Calculated properties

[LC-ωPBE-D3(BJ)/SMD//B3LYP-D4] NH3-assisted Si-N hydrolysis step in aqueous etching of SiCN (modeled by the Si(CH3)2(NH2)-NHSiH3 cluster), 3 additional explicit water molecules, 1 M etchant, associative mechanism (remark: this method missed its lab check; the change with temperature is unreliable; ωB97M-V's Si-N barriers are far below those from measured etch rates): log10(k_Eyring/s⁻¹) per bond at 80 °C with 1 mol/L etchant = -1.1
[r2SCAN with HSE06 band edges] zinc-blende ZnSe (space group F-43m), Bi substitutional on Se (Bi(Se)) (remark: a charge may not be stable; this method missed its lab check): highest stable charge state = 2 e
[binary-encounter-Bethe (BEB) theory on G0W0 levels//ωB97X-D3(BJ)] gaseous SiH2(SH), name: dihydrido(sulfanyl)silicon (remark: not checked against measurements): kiz (Maxwellian, Te = 2 eV) = 4.2e-16 m³/s, kiz (Maxwellian, Te = 3 eV) = 2.9e-15 m³/s, kiz (Maxwellian, Te = 5 eV) = 1.6e-14 m³/s, kiz (Maxwellian, Te = 10 eV) = 7.4e-14 m³/s
[HSE06-D3//r2SCAN+rVV10] SiHCl3 on unpassivated hexagonal La2O3(0001), molecularly adsorbed at 0.83 per nm² (remark: not checked against measurements; at best metastable, as a reacted form is lower in r2SCAN+rVV10): adsorption energy (negative if bound) = -1.95 eV
[HSE06] wurtzite AlN (space group P63mc), As substitutional on Al (As(Al)), net magnetization 1 μB (q = -1), 0 μB (q = -2) (remark: one charge is never the lowest (negative U); such values missed their lab check): PL FWHM (0 K, hole capture, initial charge -2) = 0.52 eV
[r2SCAN+rVV10] sulfur vacancy with an added oxygen atom near the interface of amorphous HfO2 deposited on monolayer MoS2, at a depth of 1.5 Å in single-layer MoS2 from interface 1 (remark: one site in one model; not checked against measurements): energy of the passivation reaction with O2 molecules as the atom reservoir, Fermi level at the mid-gap of monolayer MoS2, exothermic < 0 = -4.31 eV, passivation reaction energy (negative if exothermic) from H2O, releasing H2 (Fermi level at mid-gap of monolayer MoS2) = -1.82 eV
[LDA] perovskite CaTiO3 with 2 Sr for Ca and 2 Hf for Ti in 8 formula units, one quasi-random cell, stress-free, space group Cc, pseudocubic axes a ≤ b ≤ c (remark: not checked against measurements): unit-cell edge length a = 3.825 Å, cell length b = 3.825 Å, cell parameter along the c axis = 3.884 Å, V/Z = 56.84 Å3
[transition-state theory on RPBE-D3(0) on r2SCAN+rVV10 geometries] 1H-WSe2 monolayer (free-standing) with two nearest-possible Se vacancies on opposite faces, plus one S atom (remark: not checked against measurements; bonds of the sheet break open; only between two bound sites, not for getting free; assumes that the spin changes freely; leaving the opening costs more; rough, by a factor of ten or more; no tunnelling): decimal logarithm of the 25 °C crossing rate in s⁻¹ over the through-sheet barrier from the as-landed state = -25.3, decimal logarithm of the 400 °C crossing rate in s⁻¹ over the through-sheet barrier from the as-landed state = -4.1